{"formula": "monoclinic TaMo₃S₅Te₃", "sg": "Pm", "xc": "MS-B86bl", "remark": "doubtful: it includes the strain energy of another functional's geometry", "ΔEf [eV per atom]": -0.6}
{"formula": "rhombohedral Zr₃Ta₄C₇", "sg": "R3m", "xc": "vdW-DF-cx", "remark": "doubtful: it includes the strain energy of another functional's geometry", "ΔEf [eV per atom]": -0.9}
{"formula": "Y2SbTe", "sg": "Fd-3m", "xc": "OFR2", "remark": "doubtful: it includes the strain energy of another functional's geometry", "ΔEf [eV per atom]": -1.4}
{"formula": "rhombohedral MgSc₃Ru₆Ni₂", "sg": "R3m", "xc": "PET-OMat-S (machine-learned potential)", "ΔEf [eV per atom]": -0.3}
{"formula": "rhombohedral ordered Cd₀.₈Hg₀.₂S₀.₂Te₀.₈", "sg": "R3m", "xc": "DFT (PBEsol)", "ΔEf [eV per atom]": -0.4}
{"formula": "trigonal ordered Hf₀.₅Zr₀.₅NiAuAl", "sg": "P3m1", "xc": "PET-OMat-S (machine-learned potential)", "ΔEf [eV per atom]": -0.6}
{"formula": "monoclinic ordered ZnSn₀.₅Ge₀.₅P₂", "sg": "C2", "case": "chemically ordered, C2", "xc": "SevenNet-l3i5+D3(BJ) (machine-learned potential)", "ΔEf [eV per atom]": -0.2}
{"formula": "trigonal HfZr₂C₂", "sg": "P3m1", "xc": "hybrid DFT (HSE06)", "remark": "doubtful: it includes the strain energy of another functional's geometry", "ΔEf [eV per atom]": -0.9}
{"formula": "Li2HPS4", "sg": "P1", "xc": "DFT (PBEsol)", "ΔEf [eV per atom]": -0.7}
{"formula": "orthorhombic YGe₃", "sg": "Cmcm", "xc": "r²SCAN+SOC", "ΔEf [eV per atom]": -0.5}
{"formula": "tetragonal ordered W₀.₆₂₅Mo₀.₃₇₅", "sg": "P4/mmm", "xc": "SevenNet-l3i5 (machine-learned potential)", "ΔEf [eV per atom]": 0.0}
{"formula": "orthorhombic Ti₃Ni₂Cu₂Al", "sg": "Pmm2", "xc": "DFT (PBEsol)", "ΔEf [eV per atom]": -0.3}
{"formula": "cubic MoIrCu₄", "sg": "F4̄3m", "xc": "mBEEF", "ΔEf [eV per atom]": 0.1}
{"formula": "monoclinic Ge₂HfCl₇F", "sg": "Cm", "xc": "hybrid DFT (HSE06)", "remark": "doubtful: it includes the strain energy of another functional's geometry", "ΔEf [eV per atom]": -1.5}
{"formula": "tetragonal Sc₂Pt₈Bi", "sg": "P4/mmm", "xc": "DFT (r2SCAN)", "ΔEf [eV per atom]": -0.9}
{"formula": "orthorhombic Li₂TlGaSe₄", "sg": "Ama2", "xc": "DFT-LDA", "remark": "doubtful: it includes the strain energy of another functional's geometry", "ΔEf [eV per atom]": -0.7}
{"formula": "triclinic gallium antimonate", "sg": "P1", "xc": "DFT (PBEsol)", "ΔEf [eV per atom]": -1.6}
{"formula": "monoclinic Al₂W₂O₇", "sg": "C2/m", "xc": "DFT (PBEsol)", "ΔEf [eV per atom]": -2.0}
{"formula": "NaPb4Ta3O12", "sg": "Im-3m", "xc": "r²SCAN+rVV10", "ΔEf [eV per atom]": -2.3}
{"formula": "trigonal ordered HfS₁.₅Se₀.₂₅Te₀.₂₅", "sg": "P3m1", "xc": "DFT-LDA", "remark": "doubtful: it includes the strain energy of another functional's geometry", "ΔEf [eV per atom]": -1.5}
{"formula": "stannite Cu₂HgSnS₄", "xc": "DFT (PBEsol)", "ΔEf [eV per atom]": -0.3}
{"formula": "monoclinic ordered In₀.₅Ga₀.₅Sb₀.₇₅As₀.₂₅", "sg": "Pm", "xc": "WC", "remark": "doubtful: it includes the strain energy of another functional's geometry", "ΔEf [eV per atom]": -0.1}
{"formula": "Mg2Ge2PSb3", "sg": "C2", "xc": "PET-MAD-S 1.6 (machine-learned potential)", "ΔEf [eV per atom]": -0.2}
{"formula": "hexagonal stannous sulfide", "sg": "P6₃mc", "xc": "MACE-MPA-0 (machine-learned potential)", "remark": "doubtful", "ΔEf [eV per atom]": -0.3, "experiment": "SnS (Pnma): formation enthalpy = -24 kcal/mol (298 K)"}
{"formula": "orthorhombic Sn₂CdO₃", "sg": "Pmn2₁", "xc": "DFT-LDA", "remark": "doubtful: it includes the strain energy of another functional's geometry", "ΔEf [eV per atom]": -1.2}
{"formula": "monoclinic Ag₇Ga₃", "sg": "C2/m", "xc": "SevenNet-0 (machine-learned potential)", "ΔEf [eV per atom]": 0.0}
{"formula": "Lu6UO12", "sg": "R-3", "xc": "DFT (r2SCAN)", "ΔEf [eV per atom]": -3.8}
{"formula": "tetragonal MgMnCu₂N", "sg": "P4/mmm", "xc": "DFT-LDA", "remark": "doubtful: it includes the strain energy of another functional's geometry", "ΔEf [eV per atom]": 0.0}
{"formula": "B3AlP3As", "sg": "Pmm2", "xc": "SCAN+rVV10", "ΔEf [eV per atom]": -0.3}
{"formula": "tetragonal Pd₂CuGa", "sg": "P4/mmm", "xc": "DFT-LDA", "ΔEf [eV per atom]": -0.5}
{"formula": "L12 Mn3Ge", "sg": "Pm-3m", "xc": "PET-OMat-S (machine-learned potential)", "ΔEf [eV per atom]": -0.1}
{"formula": "Hf6CrOsRu4", "sg": "Immm", "xc": "hybrid DFT (HSE06)", "remark": "doubtful", "ΔEf [eV per atom]": -0.8}